{"compound": "InTiF5", "space_group": "Immm", "system": "hole carriers", "method": "HSE06+SOC", "peak relaxation-time-normalized power factor at 300 K [×10¹⁰ W/(m K² s)]": 10, "peak relaxation-time-normalized power factor at 600 K [×10¹⁰ W/(m K² s)]": 23, "peak relaxation-time-normalized power factor at 900 K [×10¹⁰ W/(m K² s)]": 31}
{"compound": "Ba2TeO5", "space_group": "C2", "method": "r²SCAN", "largest component of the Pockels tensor [pm/V]": 1.06, "largest product of the cubed refractive index and the Pockels coefficient [pm/V]": 5.36, "max. EO figure of merit n³r/εr (εr parallel to the field) [pm/V]": 0.75}